crystal; case; method; remark; result
interstitial O near the interface of amorphous Al2O3 on amorphous In3GaZn2O8; 3.6 Å into the amorphous Al2O3 from interface 1, bonded to 1 Al + 1 In + 1 O at charge +1, bonded to 3 Al at charge -2; HISS; "one site in one model; its depth differs with its charge; the same calculation in HSE06 missed its lab check"; (+1/0) charge transition level above the VBM of amorphous In3GaZn2O8 1.33 eV
oxygen vacancy with incorporated nitrogen near the interface between amorphous HfO2 and the amorphous In3GaZn2O8 beneath it; 0.5 Å into the amorphous In3GaZn2O8 from interface 1; TASK; "one site in one model; a metastable level in HSE06; the glass itself may hold the carrier; the passivant doesn't stay bonded at the defect; the defect moves or rebonds away from this site; includes a wider rearrangement of the stack; its depth differs with its charge; the same calculation in HSE06 missed its lab check"; (+4/+3) charge transition level above the VBM of amorphous In3GaZn2O8 0.14 eV